GeBi2Sb2Te7 (space group P-3m1) / rev-vdW-DF2 / a 4.345 Å / c lattice constant 23.83 Å / ρ_calc 6.935 g cm⁻³ / average distance from each atom to its closest neighbor 3.060 Å
Ga1 O6 Sc3 (space group R3, rhombohedral), (0001) biaxial strain, ε = -0.5% / r2SCAN meta-GGA / a 5.236 Å / c lattice constant 14.13 Å / ρ_calc 4.463 g cm⁻³ / average distance from each atom to its closest neighbor 2.011 Å / shortest Ga–neighbor distance in the first coordination shell 1.958 Å / maximum first-shell Ga–neighbour separation r_max 2.092 Å